DFT results

non-crystalline In–Ga–Zn oxide with [In]:[Ga]:[Zn] = 3:2:1, O atom (bonded to 2 In and 2 Ga; 2.65 Å from the defect) at an O vacancy holding one H (charge +1; as H on metal; the missing O was bonded to 1 In, 1 Ga and 2 Zn; nearest metals In at 2.0 Å, Zn at 2.1 Å, Zn at 2.3 Å, Ga at 2.5 Å and In at 3.6 Å)
functional: r²SCAN
remark: not checked against measurements; a learned potential made the glass; includes a lasting rearrangement of the glass; without the cell's charged background, about 0.2 eV higher per unit of positive charge; with the core hole its sign may differ
initial-state contribution to the O 1s binding energy shift from the average over O atoms in the defect-free film: 0.53 eV
O 1s BE shift (initial state only, same atom, defective minus pristine): 0.29 eV

shorted ferroelectric capacitor with P4mm PbZr₀.₅Ti₀.₅O₃(001) meeting the terminal Ni plane of NiAl(001) at both interfaces, 16 cation planes thick, ending in (Zr,Ti)O2 below and PbO above, ordered alloy, CsCl-type NiAl strained to fit the film, abrupt single-domain model, polarized away from the top interface, planes counted from the interface that the polarization points away from
functional: r²SCAN+rVV10
remark: not checked against measurements
out-of-plane polar offset Δz(cation–anion) at cation plane 13: 0.37 angstrom
out-of-plane polar offset Δz(cation–anion) at cation plane 14: 0.29 angstrom
out-of-plane polar offset Δz(cation–anion) at cation plane 15: 0.36 angstrom
out-of-plane polar offset Δz(cation–anion) at cation plane 16: 0.24 angstrom

hydrogen-free silicon oxycarbide glass with 9 atomic percent carbon (simulated as Si₄₂C₁₀O₆₄), reaction Si-C + HCl → Si-Cl + H-C of one molecule with one Si-C bond, at one 1.97 Å bond picked for a low transition state, with the attacked Si bonded to 2 O and 2 C, and the leaving C to 4 Si at angles of 84°, 104° and 129° to the bond, with the molecule beside it, before it reacts
functional: r²SCAN+rVV10
remark: the glass is a bond-switching model
distance of the departing carbon atom from the attacked silicon atom: 1.98 angstrom
distance between the attacked Si and the Cl of the molecule: 3.97 angstrom
Cl–H distance (Cl from the molecule, H the transferred atom): 1.29 angstrom
leaving C–transferred H separation: 4.14 angstrom

unsupported w-GaN(0001) film (P6_3mc, 6 cation layers), 2×2 in-plane supercell, A = 35 Å², 4 OH⁻ added to the positive termination and an equal number of H⁺ to the negative one
functional: r²SCAN+rVV10
remark: not checked against measurements; the relaxation didn't fully converge
cation layer 1–2 spacing (numbering from the +P face): 3.024 angstrom
cation layer 2–3 spacing (numbering from the +P face): 2.594 angstrom
cation layer 3–4 spacing (numbering from the +P face): 2.609 angstrom
cation layer 4–5 spacing (numbering from the +P face): 2.609 angstrom
cation layer 5–6 spacing (numbering from the +P face): 2.615 angstrom

reaction Ru(PhEt)(chd)* + O* → Ru(cyclo[CH2CHCHCHCHCH])(PhEt)* + OH* on Ru(0001), PhEt: ethylbenzene, chd: 1,3-cyclohexadiene
functional: harmonic transition-state theory on r²SCAN+rVV10//rev-vdW-DF2
remark: the same calculation in rev-vdW-DF2 missed its lab check on barriers; an adsorbate's ring lies on the surface, and has nearly left its metal
log₁₀(k_−1/s⁻¹), reverse step, per site with θ = 1 for each reacting adsorbate, T = 300 °C: -20.6

monoclinic ZrO₂, Nb atom occupying a Zr lattice site (NbZr), M_tot = 1 μ_B at q = 0, M_tot = 2 μ_B at q = -1
functional: r²SCAN
remark: the host also self-traps holes; such values missed their lab check
free-to-bound emission linewidth at 0 K (hole capture in charge state -1): 0.52 eV

Pd₂Si in No. 189, Ta diffusion via vacancies, substitutional on the Pd site, paired with a Pd vacancy, chemical potentials limited by the elemental phases or spontaneous vacancy formation, competing compounds neglected
functional: optB86b-vdW on r²SCAN geometries
remark: the same calculation in r2SCAN missed its lab check; diffusion in real samples may be far faster
diffusion activation energy at the equilibrium vacancy concentration under Pd-rich conditions: 3.06 eV
diffusion activation energy at the equilibrium vacancy concentration under Si-rich conditions: 2.05 eV

TiSi₂ in No. 63, Ga atom occupying a Si lattice site (GaSi), most favorable crystallographically distinct site, rich conditions limited only by the pure elements or spontaneous vacancies, no other intermetallics or compounds included
functional: optB86b-vdW on r²SCAN geometries
remark: not checked against measurements
Ga impurity formation energy in the Ti-rich limit, referenced to bulk Ga: -0.80 eV
Ga impurity formation energy in the Si-rich limit, referenced to bulk Ga: 0.05 eV

defect complex of N_O and H near the interface of amorphous HfO₂ on amorphous InGaZn₄O₇, 2.7 Å deep in a-InGaZn₄O₇, measured from interface 1
functional: r²SCAN
remark: one site in one model; one charge is only metastable; the passivant doesn't stay bonded at the defect; includes a wider rearrangement of the stack; an unsure charge correction; its depth differs with its charge; the same calculation in HSE06 missed its lab check
Fermi level above the amorphous InGaZn₄O₇ VBM at which charge states +4 and +3 have equal formation energy: 2.37 eV

O vacancy with added F near the Al₂O₃/GaN(0001) interface, a-Al₂O₃/GaN(0001) Ga-face, interface 1, 1.1 Å into the a-Al₂O₃
functional: HISS
remark: one site in one model; includes a wider rearrangement of the stack; not checked against measurements
energy released on binding a free F atom, with the defect in charge state +1 both before and after: 6.61 eV

indium zinc oxide (amorphous, 2 In per 1 Zn), O atom (neighbours Zn at 2.04 Å (which has 5 O), In at 2.08 Å (5 O), In at 2.14 Å (6 O), Zn at 2.22 Å (5 O)), defect-free, melt-quenched sample 1, broadened by 1 eV, energy scale aligned to the experimental peak of ZnO
functional: r²SCAN with a full core hole
remark: not checked against measurements; a learned potential made the glass
absolute height of the 1st of 5 peaks in the oxygen K-edge absorption spectrum: 0.70 Mb
σ_abs at O K-edge peak 2 of 5: 0.88 Mb
O K-edge absorption cross section at the 3rd of 5 peaks: 0.69 Mb
peak absorption cross section σ_peak at the oxygen K edge (4th peak out of 5): 0.58 Mb
peak absorption cross section σ_peak at the oxygen K edge (5th peak out of 5): 0.42 Mb

aminated monoclinic HfO2(001), with 3.8 bridging NH2 and 3.8 bridging OH per nm², those unreacted O-H bonds that were held in place (1 per cell) around the step N-H* + MoO2Cl2 → N-MoO2Cl* + HCl, 1.1 nm² cell
functional: finite-field PBEsol
remark: not checked against measurements; the product may have lower forms; each bond is taken as a local mode
total IR intensity of their stretching modes after the reaction step (electric field normal to the surface): 2 km/mol

reaction NiCp(NO)* → Ni(cyclo[CCHCHCHCH])(NO)* + H* on Ni/Si-terminated NiSi(010) (axes b < a < c)
functional: rev-vdW-DF2
remark: this method puts whole depositions too far uphill; an adsorbate's ring lies on the surface, and has nearly left its metal
reaction energy with each species adsorbed separately: -0.12 eV

N on O's site near the interface of SiO2 on the polar faces of GaN, 2.3 Å into the amorphous SiO2 from interface 1, the Ga face, (0001), of GaN against SiO2, at a site bonded to 2 Si, Fermi level at the VBM of GaN, against N2 molecules and O2 molecules
functional: HSE
remark: one site in one model; not checked against measurements
defect formation energy in charge state +1: 4.96 eV
defect formation energy in charge state 0: 5.27 eV
defect formation energy in charge state -1: 7.22 eV

reactant complex of the gas-phase ligand exchange Ru(acac)2(CO)2 + AlH3 → RuH(acac)(CO)2 + AlH2(acac), singlet; acac: acetylacetonate
functional: r²SCAN-D4//ωB97X-D3(BJ)
remark: not checked against measurements
ΔH(298 K) relative to separated reactants: -95.1 kJ mol⁻¹

In-Y co-doped h-BN-like AlN (4.17% In, 4.17% Y of cation sites), constrained to be planar, stress-free, Al₄₄In₂Y₂N₄₈ SQS supercell, one configuration
functional: r²SCAN+rVV10
remark: not checked against measurements
energy difference from the wurtzite phase, E − E_wurtzite: 239.1 meV per formula unit